gaseous MoCp(CO)2(NO)⁻, doublet, anion of: dicarbonyl(cyclopentadienyl)(nitrosyl)molybdenum by ωB97X-D3(BJ) -> Cp(centroid)–Mo–N 122 deg